| Crystal | Symmetry | Case | Method | Remark | Highest Γ-point phonon frequency [cm-1] |
|---|---|---|---|---|---|
| Al1 La1 O6 W1 | P312, no. 149 | - | PET-MAD-S 1.6 (machine-learned potential) | without LO-TO splitting | 800 |
| Co1 Fe1 S2 | P-4m2, no. 115 | - | r2SCAN+rVV10 | without LO-TO splitting | 417 |
| Nb1 P1 Sb1 W1 | Imm2, no. 44 | - | PET-OMat-S (machine-learned potential) | without LO-TO splitting | 348 |
| Cu1 O2 Sc1 | Pna2<sub>1</sub>, no. 33 | on the lattice of CuGaO2 | GGA-PBEsol | without LO-TO splitting | 624 |